DFT results

| compound | symmetry | functional | remark | result |
|---|---|---|---|---|
| MoTa | Cmme | EAM (force field) | - | atomic volume 17 Å^3/atom |
| SSc₂Si | R-3m | PET-OMAD-S (machine-learned potential) | - | G_Hill 45.09 GPa; isotropic Young's modulus in the Voigt–Reuss–Hill (VRH) scheme 114.3 GPa; elastic stiffness constant C11 125.4 GPa; elastic stiffness constant C12 43.19 GPa; elastic stiffness constant C13 66.82 GPa; elastic stiffness constant C33 144.8 GPa |
| GeSbSe₃ | R-3 | r2SCAN+D3(BJ) | without LO-TO splitting | highest phonon wavenumber at q = 0 (without LO–TO splitting) 322 1/cm |
| AlNZr₂ | R-3m | r²SCAN | - | ab-plane ρ × λ 17.40 10⁻¹⁶ Ω m²; ρ_0λ along c 15.86 10⁻¹⁶ Ω m² |